Simulation summary

When Co₆Fe₄MnNi₅ [No. 69] is calculated with MEAM (force field) (remark: doubtful: the cell and its end members may not have kept one structure), the mixing enthalpy with respect to Pmmm Fe₂Co₃Ni₃ and Pmmm Fe₂Co₃Mn₃ is -1.810 meV per atom.